Computed values

| compound | space group | case | functional | remark | result |
|---|---|---|---|---|---|
| Na3AgO2 (011) covered by CaMg2N2 (10-11) | - | - | r2SCAN+rVV10 | - | work per unit area to separate the interface into two free surfaces 0.931 J/m²; shortest distance across the interface 1.95 Å; interfacial dipole shift 0.471 eV |
| R-3m Sr2NBr(10-14) on P-3m1 CaMg2As2(0001) | - | - | r2SCAN+rVV10 | - | work per unit area to separate the interface into two free surfaces 0.981 J/m²; shortest distance across the interface 2.05 Å; interfacial dipole shift -1.30 eV |
| Sn2Ti6N | Fm-3m | partner: MgO(001) | r2SCAN+rVV10 | - | work of adhesion to the MgO(001) surface from r2SCAN with the rVV10 van der Waals correction 2.42 J/m²; adhesion-to-cohesion ratio for contact with MgO(001) at the r²SCAN-rVV10 level 0.65 |
| IrO2 (110) covered by TiC (100) | - | - | r2SCAN+rVV10 | - | work per unit area to separate the interface into two free surfaces 3.05 J/m²; shortest distance across the interface 1.41 Å; work function difference (film minus the substrate) -1.39 eV |
| R-3c Ni3C(10-14) on Fm-3m Li3Sb(100), fit 3 | - | - | r2SCAN+rVV10 with HSE06 band edges | this method failed a lab check: a barrier's change between two metals on one substrate | Schottky barrier Φ_n 0.732 eV; Schottky barrier Φ_p 0.297 eV |
| LaOCl (001) covered by Mo (110) | - | - | r2SCAN+rVV10 | - | shortest distance across the interface 2.52 Å; interfacial dipole shift 0.798 eV |
| CaMg2As2 (0001) covered by BaSnF6 (11-20) | - | - | r2SCAN+rVV10 | - | work per unit area to separate the interface into two free surfaces 0.673 J/m²; shortest distance across the interface 1.88 Å; interfacial dipole shift -0.129 eV |
| ZrSSe/MoSSe van der Waals heterostructure | - | - | HSE06 with r2SCAN's spin-orbit shift | - | calculated band gap of the bottom layer 1.94 eV; calculated band gap of the top layer 1.38 eV |
| ErTaIr6 | P4/mmm | - | r2SCAN | - | energy relative to the most stable decomposition products 52 meV/atom; density of states at the Fermi level 0.68 per eV per atom |
| MgTi2O5 (001) covered by MgCl2 (0001) | - | - | r2SCAN+rVV10 | - | work per unit area to separate the interface into two free surfaces 0.222 J/m²; shortest distance across the interface 2.94 Å; interfacial dipole shift -0.181 eV |
| Zr3Ta2SiB8 | P-6m2 | - | r2SCAN | - | calculated bandgap 0.00 eV |
| Pt3Al gate electrode on a-ZrO2 | - | - | r2SCAN | a learned potential made the glass | work function of the separated electrode 4.96 eV; work per unit area to separate the interface without relaxation 1.88 J/m² |
| Fm-3m MgO(100) on Fm-3m NiO(100) | - | - | r2SCAN+rVV10 with HSE06 band edges | - | valence band offset ΔE_v (positive if lower in the substrate) -1.21 eV; conduction band offset ΔE_c (positive if lower in the substrate) 0.856 eV |
| In0.125Ga0.875As0.125Sb0.875/InxAl1−xAs (x = 0.5625) heterojunction on a (001) GaSb substrate | - | - | HSE06 + spin-orbit coupling | - | conduction band offset ΔE_c (positive if lower in the first layer) -0.169 eV; valence band offset ΔE_v (positive if lower in the second layer) 0.652 eV; calculated band gap of the first layer 0.404 eV; calculated band gap of the second layer 0.887 eV |
| P63/m Ti3Se4(10-10) on F-43m BeSe(110) | - | - | r2SCAN+rVV10 | this method failed a lab check: work of separation | work per unit area to separate the interface into two free surfaces 0.994 J/m² |
| Pnma SrTa2O6(001) on Fd-3m Si(110) | - | - | r2SCAN+rVV10 | - | work per unit area to separate the interface into two free surfaces 1.34 J/m²; shortest distance across the interface 1.75 Å; interfacial dipole shift -1.99 eV |
| Zr3P | Pnma | - | r2SCAN | - | formation energy -0.93 eV per atom |
| rhombohedral Al2O3 (01-12) on a CsO (011) substrate, coincidence cell 2 | - | - | r2SCAN+rVV10 with HSE06 band edges | - | valence band offset ΔE_v (positive if lower in the substrate) -5.45 eV; conduction band offset ΔE_c (positive if lower in the substrate) -0.485 eV |
| Hf3AlN (001) covered by TaS2 (0001) | - | - | r2SCAN+rVV10 | - | work per unit area to separate the interface into two free surfaces 2.76 J/m²; shortest distance across the interface 2.48 Å; work function difference (film minus the substrate) 2.38 eV |
| W4Tl3O12 | Im-3m | - | r2SCAN | - | mass density 10.46 g/cm³; energy relative to the most stable decomposition products 136 meV/atom; energy of cohesion 5.67 eV per atom; density of states at the Fermi level 0.19 per eV per atom |
| ThTa3Ni2 | P6/mmm | - | r2SCAN | - | formation energy 0.05 eV per atom |
| BiGaO3 (010) covered by monoclinic MoO2 (010) | - | - | r2SCAN+rVV10 | this method failed a lab check: work of separation | work per unit area to separate the interface into two free surfaces 0.192 J/m² |
| KF (100) on a CaP (10-10) substrate | - | - | r2SCAN+rVV10 with HSE06 band edges | - | valence band offset ΔE_v (positive if lower in the substrate) -7.27 eV; conduction band offset ΔE_c (positive if lower in the substrate) 0.101 eV |
| InN (10-10) covered by CdBr2 (0001) [4H polytype] | - | - | r2SCAN+rVV10 | - | work per unit area to separate the interface into two free surfaces 0.345 J/m²; shortest distance across the interface 3.32 Å; interfacial dipole shift -0.335 eV |